Computed values

1. β-gallium(III) oxide, N_{O} defect, charge 0, spin 1/2, on the O site with 3 Ga at a mean 1.87 Å, about Cs symmetry, nucleus: N with 3 Ga at 1.88 to 1.96 Å, part of the defect and with the most spin: hybrid DFT (HSE06) a_iso(¹⁴N) 33.7 MHz, ¹⁴N anisotropic hyperfine constant b (A∥ = a + 2b) 41.4 MHz, C_Q(¹⁴N) 4.25 MHz, EFG asymmetry parameter η 0.06, spin-up minus spin-down electron count in the atom's Voronoi cell 0.886 electrons, spin-up minus spin-down s occupation in the atom's PAW sphere 0.023 electrons
2. amorphous In2O3 (a-In2O3), In atom (with a share of the trapped electrons; neighbours O at 2.07, 2.11 and 2.16 Å; nearest metal In at 2.80 Å; 1.76 Å from the defect) at an O vacancy (charge 0; the missing O was bonded to 4 In; nearest metals In at 1.8 Å, In at 2.0 Å, In at 2.6 Å, In at 3.0 Å and In at 3.7 Å): LAK on r²SCAN geometries (remark: such values missed their lab check, which had only other elements; a learned potential made the glass; it may ionize in a larger cell) ¹¹⁵In NQCC (C_Q) 226 MHz, EFG asymmetry parameter η 0.67
3. Ir(111), with a quarter layer of O in fcc hollows (2×2), C atom (in C5MoO5; bonded to O and Mo; C-O 1.14 Å, C-Mo 2.00 Å; one of 2 alike) of reacted Mo(CO)6 (split into C5MoO5 (on Ir and O) and CO (on Ir)), coverage 0.98 per nm²: r²SCAN ΔSCF on r²SCAN+rVV10 geometries (remark: not checked against measurements; other products may be lower) chemical shift ΔE_b of the C 1s photoelectron line after adding the work function of the surface without adsorbates, taking C attached to O and Mo in gas-phase Mo hexacarbonyl as zero -2.00 eV, initial-state part of the C 1s shift (relative to C bonded to O and Mo in gaseous hexacarbonylmolybdenum, after adding the adsorbate-free surface's work function) 0.41 eV, final-state (screening) part of the C 1s shift (relative to C bonded to O and Mo in gaseous hexacarbonylmolybdenum, after adding the adsorbate-free surface's work function) -2.41 eV
4. NH2/NH-terminated β-Si3N4(0001) (6.0 NH2 nm⁻², 6.0 NH nm⁻²), band of the C-H stretch of CH3 bonded to N (the highest in wavenumber of 3 such; one mode per cell) at the reacting site after the step N-H* + HfCp(NMe2)3 → N-Hf(C5H5)(NMe2)2* + HNMe2, lateral cell size 1.5 nm²: r²SCAN+rVV10 (remark: not checked against measurements; the product may have lower forms) IR band intensity per simulation cell (electric field along the surface normal) 3.1 km/mol
5. wurtzite gallium(III) nitride, (V_{N}–V_{Ga}) defect complex, +3 charge state, S = 3/2, symmetry close to Cs: r²SCAN on HSE06 geometries (remark: a state with opposed spins is lower; the ground state is unsure) total spin population on the Ga atoms -0.04 electrons, total spin population on the N atoms 3.04 electrons
6. cubic molybdenum (Mo) [#229], adsorbed H* on the (110) facet, on unreconstructed stepped (5 4 -1) with 11.5 Å terraces and step edges parallel to [1-11], one H every 8.1 Å along the step direction: RPBE on rescaled PBEsol geometries (remark: not checked against measurements) energy gain on moving from the preferred terrace site to the preferred step site (positive if more stable at the step) 0.10 eV, shift in step-edge energy per unit length for terrace-to-step transfer of hydrogen -12 meV/Å, log₁₀ of the step/terrace Boltzmann population ratio per site at 25 °C (lowest-energy site of each, dilute limit) 1.6, log₁₀ of the step/terrace Boltzmann population ratio per site at 200 °C (lowest-energy site of each, dilute limit) 1.0, log₁₀ of the step/terrace Boltzmann population ratio per site at 400 °C (lowest-energy site of each, dilute limit) 0.7
7. elementary step CH2NH2* + * → CH2NH* + H* on TaSi2(10-12) with Si termination: optB88-vdW//rev-vdW-DF2 (remark: the same calculation in rev-vdW-DF2 missed its lab check) activation energy from the adsorbed reactant 1.26 eV
8. pristine Cu(111), band of the skeletal bend at CH bonded to two C (mixed with the skeletal bend at C bonded to two C and N; the 3rd highest in wavenumber of 5 such; one mode per cell) at the reacting site after the step aniline → NHPh* + H* (aniline dissociates at a bond to H), lateral cell size 0.9 nm²: r²SCAN+rVV10 (remark: not checked against measurements; the product may have lower forms) IR band intensity per simulation cell (electric field along the surface normal) 1.1 km/mol
9. gas-phase reaction [AlMe2(NEt2)]2 → 2 AlMe2(NEt2): r²SCAN-D4//PBE0-D3(BJ) (remark: not checked against measurements) Δ_dissH(298 K) 229.4 kJ/mol
10. non-crystalline SiO2, one H2 molecule: rev-vdW-DF2 on r²SCAN+rVV10 geometries (remark: not checked against measurements; a learned potential made the glass; in some cells one of the path's saddles is unconfirmed, so the barrier may be too low) energy barrier for permeation from the gas phase to the highest saddle point on the most favourable path through the glass, median across 5 simulation cells 0.32 eV, diffusion energy barrier ΔE_diff (top of the easiest pathway through the glass, with the lowest-energy site as zero), median value for 5 cells 0.45 eV
11. the gas-phase dissociative ionization e⁻ + SiCl3(OtBu) → SiCl2(OtBu)⁺ + Cl + 2 e⁻: PBE0-D3(BJ)//ωB97X-D3(BJ) (remark: not checked against measurements) minimum energy thermochemically required for the reaction at 0 K 11.70 eV
12. zinc-blende InP [F-43m], Mg on In's site, charge -1, no free-carrier scattering, 1e20 defects/cm³: PBEsol (partly with r²SCAN force constants) + T-matrix and Boltzmann transport (remark: the same calculation in r2SCAN missed its lab check on dopants that give free carriers; the change in the bonds probably reaches beyond the atoms calculated) κ_L (300 K, defect mass perturbation only) 30.0 W/m·K
13. LaF3 (0001) surface, reaction La* + F* + CH3OH(g) → La(OCH3)* + HF(g) at a top La atom (originally bonded to 9 F), lateral cell area of 1.33 nm²: HSE06-D3(BJ)//r²SCAN+rVV10 (remark: not checked against measurements) ligand-uptake reaction energy 0.49 eV
14. antipolar orthorhombic (Pbca) ZrO2 with Lu on 6.25% of the cation sites and Ta on 6.25% of the cation sites, stress-free, one quasi-random Zr28Lu2Ta2O64 cell: DFT (r2SCAN) (remark: not checked against measurements) energy relative to the polar orthorhombic Pca2_1 phase -10.3 meV per formula unit
15. peroxide O-O dimer (self-trapped holes, defect charge +2) in amorphous In-Ga-O (3:1 In:Ga), in a few-Å radius around an O site at the VB edge (original nearest neighbors Ga 1.82 Å, In 2.06 Å, In 2.10 Å), E_F at the CB edge, perfect film as reference: hybrid DFT (HSE06) (remark: a learned potential made the glass; not checked against measurements, and a related check on crystals missed; one site in one model) defect formation energy E^f[X^q] for q = +2 1.93 eV
16. a 3-layer stack of WS2 in AbA BcB AbA stacking, sites lettered from the bottom, anions in capitals, in an applied vertical field D/ε0, positive upward, atoms held fixed: r²SCAN+rVV10 (remark: not checked against measurements) calculated band gap E_g under a -2 V/nm external electric field 1.102 eV, calculated band gap E_g under a -1 V/nm external electric field 1.250 eV, calculated band gap E_g under a -0.4 V/nm external electric field 1.329 eV, calculated band gap E_g under a 0 V/nm external electric field 1.377 eV, calculated band gap E_g under a 0.4 V/nm external electric field 1.329 eV, calculated band gap E_g under a 1 V/nm external electric field 1.250 eV
17. cubic ruthenium aluminide (RuAl) [#221], freestanding 0.78-nm-thick (111)-oriented thin film, 9 atomic layers, Al-terminated on both sides, ordered Cl adlayer of 6.5 atoms/nm² on the top surface, T = 300 K, transport along [10-1], projected onto atomic spheres: DFT (r2SCAN) proportion of the total ballistic conductance G_bal in the chlorine adlayer 2.5 %, fraction of the ballistic conductance carried by layer 1 from the top (Al) 2.2 %, fraction of the ballistic conductance carried by layer 2 from the top (Ru) 31.2 %, fraction of the ballistic conductance carried by layer 3 from the top (Al) 1.3 %, fraction of the ballistic conductance carried by layer 4 from the top (Ru) 14.1 %, fraction of the ballistic conductance carried by layer 5 from the top (Al) 0.6 %
18. system of two uncharged Rb atoms in free space, lowest-lying state found, measured from the free-atom dissociation limit: scalar-relativistic r²SCAN (remark: not checked against measurements) interaction energy at a separation of 2.2 Å 4.301 eV, interaction energy at a separation of 2.4 Å 2.385 eV, interaction energy at a separation of 2.6 Å 1.348 eV, interaction energy at a separation of 2.8 Å 0.757 eV, interaction energy at a separation of 3 Å 0.392 eV, interaction energy at a separation of 3.25 Å 0.098 eV
19. pair of neutral Mn and Sb atoms in vacuum, lowest-energy state found, μ > 0 for Sb(δ+) polarity: scalar-relativistic r²SCAN dipole moment μ at an interatomic distance of 0.3 Å 2.00 D, dipole moment μ at an interatomic distance of 0.35 Å 2.04 D, dipole moment μ at an interatomic distance of 0.4 Å 0.97 D, dipole moment μ at an interatomic distance of 0.45 Å -0.87 D, dipole moment μ at an interatomic distance of 0.5 Å -0.84 D, dipole moment μ at an interatomic distance of 0.6 Å -0.62 D
20. Ag2Te2O7 [Imma], r2SCAN structure, axes a < c < b: PBEsol + Boltzmann transport with a constant mean free path (remark: the same calculation in r2SCAN missed its lab check; it has a gap, or nearly one, in some functional, so may be no metal; so anisotropic that a polycrystal's value can lie far from the mean) 295 K ordinary Hall coeff. (low field, B along a, − for electrons, + for holes) -16.0 ×10⁻¹⁰ m³/C, ordinary R_H (B ∥ b, B → 0, 295 K) 3.02 ×10⁻¹⁰ m³/C, ordinary Hall resistivity per unit field ρ_H/B at 295 K for weak B along c (negative for electron-like conduction) -35.0 ×10⁻¹⁰ m³/C, orientationally averaged weak-field ordinary Hall coefficient at 295 K -16.0 ×10⁻¹⁰ m³/C
21. first intermediate in the aqueous cleavage of the Si-H bond of Si(GeH3)2(SiH3)-H (a cluster model of SiGe) by OH⁻, 3 further explicit waters, etchant at 1 mol/L, associative path; at this point: adduct: B3LYP-D4/C-PCM length of the Si–H bond to the leaving group 1.484 Å, Si–O distance to the incoming group 1.786 Å, angle subtended at the central atom by the added group and the leaving group 93 °
22. reaction Mo((CH3)3CN)2(NH)* → Mo((CH3)3CN)2* + NH* on Mo/N-terminated β-Mo2N(001): optB88-vdW//rev-vdW-DF2 (remark: the same calculation in rev-vdW-DF2 missed its lab check) activation energy from the adsorbed reactant 1.11 eV
23. gas-phase DEA channel Pt(PF3)3 + e⁻ → Pt(PF3)2⁻ + PF3: ωB97M-V//ωB97X-D3(BJ) (remark: not checked against measurements) minimum energy thermochemically required for the reaction at 0 K 0.32 eV
24. amorphous InGaZnO4 (a-InGaZnO4), O atom (bonded to 2 In and 2 Ga; 2.72 Å from the defect) at an O vacancy (charge +2; the missing O was bonded to 3 In and 1 Zn; nearest metals In at 2.2 Å, In at 2.4 Å, Zn at 2.5 Å, In at 2.5 Å and Zn at 3.1 Å): DFT (r2SCAN) (remark: such values missed their lab check; a learned potential made the glass) ¹⁷O NMR quadrupolar coupling parameter C_Q 2.14 MHz, EFG asymmetry parameter η 0.65
25. a-Al2O3 (7.2 OH/nm²), reaction HCOOH → O2CH* + H* (by O-H scission), lateral cell area: 1.11 nm²: rev-vdW-DF2//r²SCAN+rVV10 (remark: r2SCAN+rVV10 missed its lab check on barriers; one patch of a glass that a learned potential made; the slab has a lower form) ΔE‡ relative to the separated reactants -0.97 eV
26. the reaction BHOC(CF3)(CHC(CF3)(O))* → BOC(CF3)(CHC(CF3)(O))* + H* on Rh(111): r²SCAN+rVV10//rev-vdW-DF2 (remark: not checked against measurements; the slab's lower magnetic state isn't used) Δ_rE for separately adsorbed species -0.10 eV
27. Si2H6 adsorbed on the (10-12) facet of NbSi2 with Si as the terminating layer: optB88-vdW//rev-vdW-DF2 (remark: the same calculation in rev-vdW-DF2 missed its lab check on binding energies; some starts fell apart, so it may be short-lived) ΔG of adsorption at 200 °C and a pressure of 10 Pa, harmonic adsorbate model 0.38 eV, ΔG of adsorption at 300 °C and a pressure of 10 Pa, harmonic adsorbate model 0.63 eV, ΔG of adsorption at 400 °C and a pressure of 10 Pa, harmonic adsorbate model 0.88 eV
28. bare Co(0001) surface, surface Co atom (bonded to H and 9 Co, and to Si of the adsorbate; 0.1 Å above the adsorbate-free surface's top heavy atom; one of 6 alike) beside reacted trisilylamine (split into H8NSi3 (on Co) and H (on Co)), θ = 1.19 nm⁻²: r²SCAN ΔSCF on r²SCAN+rVV10 geometries (remark: its lab check passed, but had no case like this; other products may be lower; about the mean of a spin-split line) binding energy offset of the cobalt 2p3/2 photoemission peak from the substrate's own peak 0.07 eV, initial-state part of BE(Co 2p3/2) − BE(substrate Co 2p3/2) -0.10 eV, Co 2p3/2 final-state shift vs. the substrate line 0.17 eV
29. T-phase (P42/nmc) ZrO2 (101) film with 2 layers of metal ions and vacuum on both sides, 3.6 × 3.6 × 5.2 Å cell setting, bare surfaces, lateral lattice parameters relaxed, areas from the unrelaxed slab: r²SCAN+rVV10 (remark: not checked against measurements) bulk energy of the parent phase with respect to monoclinic P21/c bulk 60.9 meV per cation
30. Al(CH3)F2(ads) on CoAl(110) with Al/Co termination: detailed balance with unit sticking on optB88-vdW//rev-vdW-DF2 (remark: the same calculation in rev-vdW-DF2 missed its lab check on binding energies; some starts fell apart, so it may be short-lived) log10 of the desorption rate constant in s⁻¹ at 200 °C -0.4, log10 of the desorption rate constant in s⁻¹ at 300 °C 2.7, log10 of the desorption rate constant in s⁻¹ at 400 °C 4.9
31. P42/nmc polymorph of HfO2 with an overall cation-site Al occupancy of 6.25%, a compensating O-site vacancy fraction of 1.56% and the dopants ordered to fill contiguous cation planes one at a time, perpendicular to the polar polymorph's c axis, Hf30Al2O63 supercell, zero stress: hybrid DFT (HSE06) (remark: not checked against measurements; the tetragonal cell is distorted, and is tetragonal only on average) calculated electronic band gap (counting any defect levels) 5.99 eV
32. amorphous multicomponent oxide with In, Ga and Zn cations in a mole ratio of 2:1:3, Zn atom (neighbours O at 1.87, 1.89 and 1.90 Å; nearest metal Zn at 3.00 Å; 2.59 Å from the defect) at an O vacancy (charge +2; the missing O was bonded to 2 In, 1 Ga and 1 Zn; nearest metals In at 2.4 Å, In at 2.5 Å, Zn at 2.6 Å, Ga at 2.8 Å and Zn at 2.9 Å): DFT (r2SCAN) (remark: not checked against measurements; a learned potential made the glass; without the cell's charged background, about 0.2 eV higher per unit of positive charge; with the core hole its sign may differ) initial-state Zn 1s core-level binding energy shift relative to the Zn average in the defect-free film 1.17 eV, initial-state Zn 1s core-level shift (CLS) from the same atom's binding energy in the pristine structure 0.77 eV